First-principles data

Mg₄Y₆AlZn [P2/m, No. 10] (superlattice, 1/1 stacking) was studied in WC, where its near-Fermi-level density of states (DOS, window half-width ≈ 0.4 eV) equals 0.947 states/eV per atom.

Co₆AlGa [P4/nmm, No. 129] (superlattice, 2/2 stacking) was studied in DFT (r2SCAN), where its near-Fermi-level density of states (DOS, window half-width ≈ 0.4 eV) equals 0.659 states/eV per atom, its spin polarisation of the electronic states near the Fermi level equals -50.00 % and its maximum local spin moment equals 1.763 μB.